Computed values

When an O atom (bonded to 3 In; 3.49 Å from the defect) at an O vacancy (charge +2; the missing O was bonded to 3 In and 1 Zn; nearest metals In at 2.4 Å, In at 2.6 Å, Zn at 2.8 Å, In at 3.2 Å and Zn at 3.3 Å) in amorphous InGaZnO4 of low density (5.24 g/cm³) is calculated with HSE06 on r2SCAN geometries (remark: such values missed their lab check; a learned potential made the glass; includes a lasting rearrangement of the glass), the ¹⁷O quadrupolar coupling constant C_Q is 6.28 MHz.